DFT results

- GeSi₁₁ (space group C222, orthorhombic), bismuth substitutional on germanium, 1 of 4 replaced: PBEsol substitution energy 1.4 eV
- BaCoGa₆ (space group P4/mmm, tetragonal), ruthenium substitutional on cobalt, 1 of 4 replaced: SevenNet-l3i5 (machine-learned potential) substitution energy -0.3 eV
- MgV₂O₄ (space group I4₁/amd, tetragonal), niobium substitutional on magnesium, 1 of 4 replaced: r2SCAN (remark: not the ground state; doubtful: the cell's symmetry or starting geometry may have kept it from a lower structure) substitution energy 2.8 eV
- Ti₃InS₆ (space group P3̄m1, trigonal), chlorine substitutional on sulfur (site 1 of 3), 1 of 24 replaced: rVV10 substitution energy -0.3 eV
- MgSc₄ZnO₈ (space group R3m, rhombohedral), lithium substitutional on zinc, 1 of 4 replaced: GAM (remark: doubtful: it includes the strain energy of another functional's geometry) substitution energy 1.2 eV
- Hf3Ti2Ge3 (space group P63/mcm), Sn substituting for Ge, 1 in 12: vdW-DF2 substitution energy 1.1 eV
- CuAl2-type Ta₂Ni (space group I4/mcm, tetragonal), indium substitutional on nickel, 1 of 8 replaced: LDA (remark: doubtful: it includes the strain energy of another functional's geometry) substitution energy 2.2 eV
- SrRu2BGe2 (space group P4/mmm), Ba substituting for Sr, 1 in 4: r2SCAN substitution energy 0.4 eV
- AuSb₂S₂ (space group P1̄, triclinic), nickel substitutional on gold, 1 of 6 replaced: LDA (remark: doubtful: it includes the strain energy of another functional's geometry) substitution energy -0.2 eV
- tetragonal SiS2 (space group I-42d), Zn substituting for Si, 1 in 8: HSE06 substitution energy 3.4 eV
- LaCoIn₅ (space group P4/mmm, tetragonal), manganese substitutional on cobalt, 1 of 4 replaced: r2SCAN (remark: doubtful) substitution energy -0.3 eV
- Al4Hf2ZrC6 (space group R3m), N substituting for C (site 2 of 6), 1 in 24: HSE06 (remark: doubtful: it includes the strain energy of another functional's geometry) substitution energy -3.5 eV
- CSiO₄ (space group P2₁, monoclinic), aluminum substitutional on carbon, 1 of 4 replaced: SCAN (remark: doubtful: it includes the strain energy of another functional's geometry) substitution energy -4.8 eV
- Y₆ZnTe₂ (space group P6̄2m, hexagonal), selenium substitutional on tellurium, 1 of 6 replaced: LDA (remark: doubtful: it includes the strain energy of another functional's geometry) substitution energy -0.2 eV
- US₂O₉ (space group P1̄, triclinic), phosphorus substitutional on oxygen (site 1 of 9), 1 of 18 replaced: HSE06 (remark: doubtful: it includes the strain energy of another functional's geometry) substitution energy 5.3 eV
- HgZn2Se3 (space group Cc), Bi substituting for Hg, 1 in 6: HSE06 (remark: doubtful) substitution energy 1.9 eV
- Cu3Au-type PtCu₃, lutetium substitutional on platinum, 1 of 8 replaced: PBEsol substitution energy 0.3 eV
- InGaAl2O6 (space group R3m), Ge substituting for Ga, 1 in 4: HSE06 (remark: doubtful: it includes the strain energy of another functional's geometry) substitution energy 2.8 eV
- RhZn7 (space group Fm-3m), Pt substituting for Rh, 1 in 4: PBEsol substitution energy -0.1 eV
- SrY2O4 (space group Cmcm), Ba substituting for Sr, 1 in 4: optB86b-vdW (remark: doubtful: it includes the strain energy of another functional's geometry) substitution energy 0.4 eV
- LaAuAs (space group P6₃/mmc, hexagonal), tin substitutional on arsenic, 1 of 8 replaced: r2SCAN substitution energy 0.6 eV
- NaPt3O4 (space group Pm-3n), Mn substituting for Pt, 1 in 12: BEEF-vdW substitution energy -2.6 eV
- ordered Ge₀.₈₁₂₅Si₀.₁₈₇₅ (space group R3m, rhombohedral), lead substitutional on germanium (site 9 of 13), 1 of 39 replaced: PET-OMAD-S (machine-learned potential) substitution energy 0.9 eV
- CuAu-ordered CuInS₂ (space group P4̄m2, tetragonal), ruthenium substitutional on indium, 1 of 8 replaced: optB86b-vdW (remark: doubtful: it includes the strain energy of another functional's geometry) substitution energy 2.2 eV